Simulation summary

Within DFT-r2SCAN, monoclinic Ga₂SrAs₂ [P2/m, #10] is found to have a minimum site-exchange energy of two unlike atoms of 1.78 eV. Within r²SCAN+U, monoclinic manganese metasilicate [P2₁/c, #14] is found to have a minimum site-exchange energy of two unlike atoms of 2.28 eV. rock-salt lead telluride (elements: metals) was studied in r²SCAN+rVV10, where its minimum site-exchange energy of two unlike atoms equals 2.87 eV. Hf2TaMn3 [P63/mmc] was studied in r²SCAN+rVV10, where its minimum site-exchange energy of two unlike atoms equals 0.30 eV. Ag2BeGeS4 [I-42m] (elements: metals) was studied in DFT-HSE06, where its minimum site-exchange energy of two unlike atoms equals 1.11 eV. ScTe3 [P21/m] was studied in r²SCAN+rVV10, where its minimum site-exchange energy of two unlike atoms equals 1.12 eV. Within DFT-r2SCAN, orthorhombic GaCo₁₄Fe [Cmmm, #65] is found to have a minimum site-exchange energy of two unlike atoms of -0.08 eV. Within DFT-r2SCAN, trigonal Co₃Fe₂Ge [P3̄m1, #164] (elements: metals) is found to have a minimum site-exchange energy of two unlike atoms of 0.34 eV. monoclinic Ni₅Mo [C2/m, #12] (elements: metals) was studied in DFT-r2SCAN, where its minimum site-exchange energy of two unlike atoms equals 0.38 eV. tetragonal Be₃ZnTe₄ [I4̄2m, #121] (elements: metals) was studied in DFT-r2SCAN, where its minimum site-exchange energy of two unlike atoms equals 0.01 eV. cubic Zn₂Y [Fd3̄m, #227] was studied in DFT-r2SCAN, where its minimum site-exchange energy of two unlike atoms equals 1.86 eV. Within r²SCAN+rVV10, orthorhombic ZrAsTe [Immm, #71] is found to have a minimum site-exchange energy of two unlike atoms of 1.08 eV.